Calculated properties

At the optB86b-vdW level, Ga<sub>Pb</sub> (site 2 of 3) in Pb<sub>4</sub>SeTe<sub>3</sub> (space group Pmmm) (1-in-16 replacement) (remark: doubtful: it includes the strain energy of another functional's geometry) shows a ΔE<sub>sub</sub> of 0.79 eV. According to PET-OMat-S+D3(BJ) (machine-learned potential), La substituting for Hf in HfZr2S4Se2 (space group P3m1) (1 in 4) has a ΔE<sub>sub</sub> of 0.87 eV. At the SOGGA level, Ta<sub>Zr</sub> (site 3 of 3) in Hf<sub>3</sub>Zr<sub>5</sub>N<sub>8</sub> (space group R-3m) (1-in-10 replacement) (remark: doubtful: it includes the strain energy of another functional's geometry) shows a ΔE<sub>sub</sub> of 1.75 eV. At the r²SCAN level, Cl<sub>S</sub> (7-fold site) in Na<sub>2</sub>PtS<sub>2</sub> (space group Cmc2<sub>1</sub>) (1-in-12 replacement) shows a ΔE<sub>sub</sub> of 0.72 eV.